Simulation summary

At the AM05 level, a Ta atom occupying a Sc lattice site in Cu5Sc in F-43m (on 1 of 4 sublattice sites) shows an average DOS within approximately ±0.4 eV of the Fermi level of 0.500 states/eV per atom.
According to GGA-PBEsol, MoTiS2Te2 in P-6m2 has an average DOS within approximately ±0.4 eV of the Fermi level of 0.591 states/eV per atom and a maximum local spin moment of 0.000 μB.
According to HSE06+D3(BJ), a P atom occupying a Se lattice site (site 2 of 4) in SnHf2S2Se4 in P3m1 (on 1 of 16 sublattice sites) (remark: doubtful) has a total magnetic moment per cell of 0.000 μB and a maximum local spin moment of 0.000 μB.
According to TASK, a sheet of Au2BrI in P42cm (2 layers) has a harmonic average of the effective mass of holes over crystal directions of 0.469 m0.
At the GGA-PBEsol level, In substituting for Sn (4-fold site) in Ca2Pt4ZnSn3 in C222 (1 in 9) (remark: doubtful: the cells may differ in a second way, such as a distortion that only some of them made, so their differences needn't come from the stated change) shows a relative change in volume per atom of -0.728 %.
At the PET-MAD-S 1.6 (machine-learned potential) level, Mg2Pt3Pd8 in P-1 (remark: without LO-TO splitting) shows a top zone-centre optical mode of 272 cm⁻¹.
According to HSE, Sc4C2Bi in R-3m has an average DOS within approximately ±0.4 eV of the Fermi level of 0.434 states/eV per atom.
According to vdW-DF3-opt2, AlCu3 in Immm has an average DOS within approximately ±0.4 eV of the Fermi level of 0.267 states/eV per atom.
According to optB86b-vdW, a Ta atom occupying a Ca lattice site in Rh2CaSrGe2 in P4mm (on 1 of 4 sublattice sites) has an average DOS within approximately ±0.4 eV of the Fermi level of 0.556 states/eV per atom.
At the vdW-DF3-opt1 level, NbSe2 in P63/mmc shows an average DOS within approximately ±0.4 eV of the Fermi level of 0.611 states/eV per atom.
At the PET-MAD-S 1.6 (machine-learned potential) level, Ti6CN2 in P42/mnm shows an isotropic shear modulus μ (Hill approximation) of 119.5 GPa, an isotropic Young's modulus in the Voigt–Reuss–Hill (VRH) scheme of 297.4 GPa, a stiffness matrix element C11 of 297.2 GPa, a stiffness matrix element C12 of 160.3 GPa, a stiffness matrix element C13 of 112.3 GPa and a stiffness matrix element C33 of 384.0 GPa.
At the SevenNet-l3i5 (machine-learned potential) level, trigonal InNa3Cl6(0001) surface (12.4 Å thick) shows a surface energy per unit area of 0.06 J/m2.
At the r²SCAN level, the (010) surface of Mg2CdS2Se in Cmc21 (3.6 Å film) shows an ionization potential of 6.41 eV.
At the N12 level, a Mo atom occupying a P lattice site (site 2 of 2) in CaP2N4 in Cc (on 1 of 8 sublattice sites) (remark: doubtful: it includes the strain energy of another functional's geometry) shows a substitution energy of 2.93 eV.
According to r²SCAN, GaIrBa2N in P4/mmm (remark: doubtful: the cell's symmetry or starting geometry may have kept it from a lower structure) has an a-axis lattice constant of 5.872 Å and a c-axis lattice parameter of 3.746 Å.
According to WC, a film with its surfaces parallel to the (010) planes of Al2Ru3Ti (parent-cubic {110} orientation, thickness of about 13 Å, with replacement of the outermost aluminum by germanium) has an average DOS within approximately ±0.2 eV of the Fermi level of 0.540 states/eV per atom.
According to HSE, the (010) surface of Ni3CuSn3 in Cm (10.1 Å film) has an average DOS within approximately ±0.2 eV of the Fermi level of 0.470 states/eV per atom.
At the r²SCAN level, InSbS in Cm (remark: doubtful: it includes the strain energy of another functional's geometry) shows a formation enthalpy of -0.44 eV/atom.
According to r²SCAN, GaMn6ScGe5 in P-6m2 has an average DOS within approximately ±0.4 eV of the Fermi level of 0.458 states/eV per atom, a DOS spin polarization near EF of -28.80 % and a maximum local spin moment of 2.500 μB.
At the DFT-LDA level, SnPb4Se4Te(010) surface in Cm (8.7 Å thick) shows an ionization potential of 4.77 eV.
At the BEEF-vdW level, CoLaO3(001) surface in Pnma (10.8 Å thick) shows a workfunction of 5.42 eV.
At the BEEF-vdW level, the (100) surface of Nb2Pd in I4/mcm (9.5 Å film) shows a workfunction of 4.34 eV.
At the TM level, Al4Mo(001) surface in I4/m (10.5 Å thick) shows an average DOS within approximately ±0.2 eV of the Fermi level of 0.489 states/eV per atom.
At the r²SCAN level, AuZr8(100) surface in I4/mmm (4.8 Å thick) shows a workfunction of 3.35 eV.
According to r2SCAN+SOC, a Sn atom occupying a Bi lattice site in BiY2O2 in I4/mmm (on 1 of 5 sublattice sites) has an average DOS within approximately ±0.4 eV of the Fermi level of 0.144 states/eV per atom.
At the DFT-LDA level, SrTeO4(001) surface in C2/c (6.2 Å thick) shows an ionization potential of 6.37 eV.
At the GGA-PBEsol level, the (100) surface of CaMgGa3 in I-4m2 (8.5 Å film) shows a workfunction of 3.74 eV.
At the MACE-MPA-0 (machine-learned potential) level, SnRu5Ti4(101) surface in P4/mmm (9.0 Å thick) shows a surface energy per unit area of 2.53 J/m2.
At the r²SCAN level, Ni4Pd2RuFeB4 in Amm2 shows an avg. distance from Ru to its 15 NNs of 2.567 Å.
At the GGA-PBEsol level, BaCu4P2 in R-3m shows a softest optical mode frequency at q = 0 (negative if unstable) of 78.25 cm⁻¹.
According to MS1, a neutral vacancy on the Si sublattice (site 2 of 4) in Sn3Si2 in Cm (supercell size: 30 atoms, chemical potential limit: Si-rich) (remark: doubtful: it includes the strain energy of another functional's geometry) has an E_f of 1.79 eV.
At the r²SCAN level, PdFe3Ti4 in P4/mmm (remark: doubtful) shows an average DOS within approximately ±0.4 eV of the Fermi level of 0.726 states/eV per atom, a DOS spin polarization near EF of -6.49 % and a maximum local spin moment of 1.990 μB.